DFT results

At the an optimally tuned hybrid (PBE-based) level, hexagonal Na3P (P63/mmc) shows a calculated E_g^dir − E_g (optimally tuned hybrid) of 0.00 eV, a tuned fraction of short-range exact exchange of 31.7 % and a spread of the Wannier function used for tuning of 2.91 Å². At the r2SCAN level, ScMoOs₂B₂ (P6̄2m) shows a B_0 of 291 GPa. According to r2SCAN, NaBF₄ (P4̄) has an electronic part of the relative permittivity at the r²SCAN level of 1.74. At the r2SCAN+U level, CrWF6 (R3) shows a largest atomic magnetic moment of 2.37 μ_B, a saturation magnetisation μ_0M_s of 0.00 T and an energy of the lowest non-ferromagnetic order relative to the ferromagnetic state of -23 meV per magnetic atom.